{"compound": "NaLiCuF6", "space_group": "P312", "method": "SevenNet-0 (machine-learned potential)", "remark": "doubtful: the cell is unstable against strain in DFT", "elastic constant C44 [GPa]": 16.78, "Poisson's ratio (Hill average)": 0.321, "longitudinal speed of sound in a polycrystal [km/s]": 3.984, "transverse speed of sound in a polycrystal [km/s]": 2.044, "elastic Debye temperature [K]": 294.9}
{"compound": "tetragonal La₂Rh₃GaSi₄", "space_group": "P4̄m2", "system": "neutral Si vacancy (site 2 of 3), 30-atom simulation cell", "method": "r²SCAN", "mean outward shift of the defect site's first shell of neighbours [Å]": -0.113, "largest shift of a host atom [Å]": 0.114}